DFT results

Ni₃RhSe₈ (R-3)
functional: r2SCAN
density: 6.94 g/cm³
energy above competing phases: 20 meV/atom
cohesive energy: 3.66 eV/atom
states at Fermi level: 0.40 per eV per atom

Ca₃Mg₃Te₂O₁₂ (R3)
functional: r2SCAN+rVV10
density: 4.26 g/cm³
energy above competing phases: 69 meV/atom
cohesive energy: 5.06 eV/atom

LiHg₂AlO₄ (Pc)
functional: r2SCAN
density: 7.48 g/cm³
energy above competing phases: 93 meV/atom
cohesive energy: 3.76 eV/atom

B2 ScCu, spin-unpolarized
functional: r2SCAN
density: 5.32 g/cm³
cohesive energy: 4.23 eV/atom
states at Fermi level: 0.619 per eV per atom

LaRhAuSi (Cmcm)
functional: PBEsol
density: 9.84 g/cm³
energy above competing phases: -25 meV/atom
states at Fermi level: 0.67 per eV per atom

BaCu₁₁Al₂ (Ibam)
functional: r2SCAN
density: 7.31 g/cm³
energy above competing phases: 24 meV/atom
cohesive energy: 3.82 eV/atom
states at Fermi level: 0.41 per eV per atom

MgBe3Te4 (Pmc21)
functional: r2SCAN+rVV10
density: 4.68 g/cm³
energy above competing phases: 45 meV/atom
cohesive energy: 3.49 eV/atom

Rh2Se (Fm-3m)
functional: r2SCAN
density: 9.91 g/cm³
cohesive energy: 4.58 eV/atom
states at Fermi level: 0.851 per eV per atom

CdTa₂F₁₂ (P-1)
functional: r2SCAN+rVV10
density: 5.54 g/cm³
energy above competing phases: -17 meV/atom
cohesive energy: 5.19 eV/atom

BiMoO₄Cl (Pca2₁)
functional: r2SCAN+D4
density: 6.00 g/cm³
energy above competing phases: 88 meV/atom

Cd₂SiAs₂Br₂ (P-4m2)
functional: r2SCAN+rVV10
density: 4.87 g/cm³
energy above competing phases: 106 meV/atom
cohesive energy: 2.82 eV/atom

Ca₃Zn₂Ta₂SiO₁₂ (I4₁/acd)
functional: r2SCAN
density: 5.68 g/cm³
energy above competing phases: -4 meV/atom
cohesive energy: 6.17 eV/atom